Calculated properties

Ca2Cu2Si [C2/c, No. 15] | r²SCAN | average DOS within approximately ±0.2 eV of the Fermi level: 0.311 states/eV per atom
BaYZn2Ge2, (11-20) film, about 8 Å thick (on the ordered crystal's own axes) | HSE06 | average DOS within approximately ±0.2 eV of the Fermi level: 0.592 states/eV per atom
Ti3MoC4 [R-3m] | HSE06 | average DOS within approximately ±0.2 eV of the Fermi level: 0.188 states/eV per atom
YNiAu(001) surface [P2_1/c, No. 14], 3.4 Å thin film | PBEsol | average DOS within approximately ±0.2 eV of the Fermi level: 0.672 states/eV per atom
CoNi3Al3(100) surface [Imm2, No. 44], 4.0 Å thin film | r²SCAN+rVV10 | average DOS within approximately ±0.2 eV of the Fermi level: 0.776 states/eV per atom | spin polarization near the Fermi level: -33.34 % | largest atomic spin magnetic moment: 1.835 Bohr magnetons
SrPdAuAs2 [P4/nmm, No. 129] | PBEsol | average DOS within approximately ±0.2 eV of the Fermi level: 0.288 states/eV per atom | GH: 28.46 GPa | VRH-averaged elastic modulus E: 77.57 GPa | C11: 137.4 GPa | C12: 62.89 GPa | C13: 76.29 GPa
BaPdAgZn(11-20) surface [R3m, No. 160], 11.2 Å thin film | OFR2 | average DOS within approximately ±0.2 eV of the Fermi level: 0.469 states/eV per atom
LaRhPF [P4/nmm, No. 129] | r²SCAN+SOC | average DOS within approximately ±0.2 eV of the Fermi level: 0.364 states/eV per atom
Ni2Cu7(10-10) surface [P-31m, No. 162], 15.0 Å thin film | r²SCAN | average DOS within approximately ±0.2 eV of the Fermi level: 0.541 states/eV per atom
Hf3RhCu2(101) surface [P4/mmm, No. 123], 9.2 Å thin film | HSE12 | average DOS within approximately ±0.2 eV of the Fermi level: 0.468 states/eV per atom
TiAu4(101) surface [I4/m, No. 87], 13.5 Å thin film | SOGGA | average DOS within approximately ±0.2 eV of the Fermi level: 0.536 states/eV per atom
Y6BSe3S2 [C2/m], (010) surface, 5.9 Å film | r²SCAN | average DOS within approximately ±0.2 eV of the Fermi level: 0.495 states/eV per atom